Computed values

At the DFT (r2SCAN) level, tetragonal WNi12Ga3 intermetallic (space group P4/mmm) shows a mean Bader basin volume V_Bader of W of 13.1 Å³, a mean Bader basin volume V_Bader of Ni of 11.1 Å³ and a mean Bader basin volume V_Bader of Ga of 11.1 Å³.
According to DFT (r2SCAN), cubic Pb2MgTeO6 (space group Fm-3m) has a mean Bader basin volume V_Bader of Pb of 19.3 Å³, a mean Bader basin volume V_Bader of Mg of 4.5 Å³, a mean Bader basin volume V_Bader of Te of 8.0 Å³ and a mean Bader basin volume V_Bader of O of 12.7 Å³.